First-principles data

| crystal | space group | case | functional | remark | result |
|---|---|---|---|---|---|
| amorphous 3:1:1 indium-gallium-zinc oxide | - | O atom (bonded to 2 In, 1 Ga and 1 Zn at 1.87 to 2.27 Å), defect-free, quenched sample 3 | LAK on r2SCAN geometries | such values missed their lab check; a learned potential made the glass | ¹⁷O quadrupole coupling constant (C_Q) -1.56 MHz |
| clean Cu(111) surface | - | reaction HfCp(NMe2)3 → C11H22HfN3* + H* (by C-H scission; HfCp(NMe2)3 = (cyclopentadienyl)tris(dimethylamido)hafnium) at a full inhibitor layer of benzotriazole (bound by benzotriazole → C6H4N3* + ½ H2; 4.7 per nm²), less one molecule per cell,, 1.48 nm² cell, gas at 10 Pa | transition-state theory on rev-vdW-DF2//r2SCAN+rVV10 | not checked against measurements; the inhibitors move aside, over an unknown barrier; with estimated vibrations | Arrhenius Ea of the reaction from the adsorbed state at 250 °C 2.23 eV; base-10 logarithm of the unimolecular rate constant from the adsorbed state in s⁻¹ at 250 °C -8.7; log10 γ (γ = reaction probability per collision) at 250 °C -22.4 |
| individual W adatom on monolayer graphene | - | - | r2SCAN+rVV10 | functionals disagree on its spin | dTS(ad–C), shortest, lowest-barrier hop 2.34 Å; transition-state height above the clean surface's topmost atom, for the lowest-barrier hop 2.41 Å; Bader charge in the transition state (TS) of the easiest hop 0.34 e; abs(ms) of the adatom from Hirshfeld partitioning, saddle point of the lowest-barrier hop 5.11 μB |
| initially bare RuAl(110), after adsorbing 8.0 F per nm² | - | reaction HF(g) → F(surface) + 1/2 H2(g), 1.00 nm² cell | RPBE//r2SCAN+rVV10 | r2SCAN+rVV10 missed its lab check; a rebuilt layer, which a real surface needn't reach; r2SCAN+rVV10's magnetism here may be an artefact | avg. reaction energy, zero to current coverage -1.00 eV |
| alpha-Al2O3 | No. 167 | C-O pair (C_Al–O_i), charge +1, C1 symmetry, local vibrational mode: the 3rd highest of 4 | RPBE at r2SCAN's lattice | its lab check passed, but had no case like this | harmonic wavenumber 1008 1/cm |
| regular near-interface Si-Si bond in a nitrided-SiO2/Si(001) stack | - | 1.2 Å into the Si from interface 1, total charge 0, reaction: Si-Si + H2 → Si-H + H-Si | DFT (r2SCAN) | one path at one site in one model; not checked against measurements | ETS − EIS 2.16 eV; Ea,rev 1.17 eV; EFS − EIS 0.98 eV |
| clean W(110) surface | - | reaction MoO2Cl2 → MoO2Cl2* (between the inhibitors) at a full inhibitor layer of pyridine (bound by pyridine → C5H4N* + ½ H2; 4.7 per nm²), 1.48 nm² cell | r2SCAN+rVV10 | not checked against measurements; the inhibitors move aside, over an unknown barrier | ΔE, separated reactants → adsorbed products -1.96 eV |
| amorphous 5:1:3 indium-gallium-zinc oxide | - | O atom (bonded to 3 In and 1 Zn at 2.02 to 2.24 Å), defect-free, quenched sample 4 | DFT (r2SCAN) | such values missed their lab check; a learned potential made the glass | ¹⁷O quadrupole coupling constant (C_Q) 1.38 MHz; η (EFG) 0.85 |
| amorphous HfO2 surface with an OH density of 6.7 nm⁻² | - | HfI4 adsorbed on a full inhibitor layer of ethanol (bound by EtOH + OH* → C2H5O* + H2O; 5.9 per nm²), 1.19 nm² cell | HSE06-D3(BJ)//r2SCAN+rVV10 | not checked against measurements; one patch of a glass that a learned potential made | energy of molecular adsorption, with negative values meaning bound -1.08 eV |
| O vacancy near the SiO2/Si0.75Ge0.25(001) interface, with Si0.75Ge0.25 strained to Si | - | 2.1 Å into the amorphous SiO2 from interface 2, at a site bonded to 2 Si | hybrid DFT (HSE06) | one site in one model; this method missed its lab check | effective U for charge state +1 -1.61 eV |
| amorphous 2:1:1 indium-gallium-zinc oxide | - | O atom (bonded to 3 In at 2.08 to 2.25 Å), defect-free, quenched sample 6 | HSE06 on r2SCAN geometries | such values missed their lab check; a learned potential made the glass | ¹⁷O quadrupole coupling constant (C_Q) 3.83 MHz |
| EtSH adsorbed on AlN(0001), with NH2 on three in four of the top Al atoms and NH3 on the rest | - | coverage 1.00 per nm², intact | rev-vdW-DF2//r2SCAN+rVV10 | not checked against measurements; the slab has an unscreened polarization field | Ead (negative values indicate attraction to the surface) -0.35 eV |